First-principles data

Zr₅CuBi₃ in P6₃/mcm was studied in r2SCAN meta-GGA, where its field gradient Vzz (Bi) equals -13.6 ×10²¹ V/m², its field gradient's asymmetry (Bi) equals 0.90, its quadrupole coupling size (Bi) equals 138 MHz and its highest NQR line (Bi) equals 21.5 MHz.

Within r2SCAN meta-GGA, Y₈C₃Se₃S in R3̄m (remark: metallic, and in good metals electrons carry most of the heat) is found to have a bulk over shear modulus of 1.43, a longitudinal sound speed of 5.82 km/s, a transverse sound speed of 3.50 km/s, a mean sound speed of 3.87 km/s, a Debye temperature of 415 K and a minimum lattice thermal conductivity of 0.92 W/(m K).

Within r2SCAN meta-GGA, NaLi₄ReO₆ in C2/m is found to have a hole mass (along b) of 2.1 m_e, a hole mass (at 19° from c) of 4.0 m_e and a hole mass (at 19° from the normal to the bc plane) of 12 m_e.

Within r2SCAN meta-GGA, Ce₂AcNpO₈ in Pmmm is found to have a sizes of spin moments (with spin-orbit coupling, Np) of 1.67 μB.